DFT results

zinc-blende BP [F4̄3m], interstitial As atom (Asᵢ), charge +1; DFT-PBEsol (remark: from a small supercell, whose images affect the defect strongly); on-site force constant of As along the softest direction: 10.4 eV/Å²; As self-force constant in the principal direction of intermediate stiffness: 14.1 eV/Å²; largest eigenvalue of the on-site force-constant matrix of As: 32.5 eV/Å²